Simulation summary

PBEsol predicts that the (101) surface of Nb5AlSn2 (space group I4/mcm) (6.9 Å film) has a γ$_{surf}$ of 2.12 J m⁻².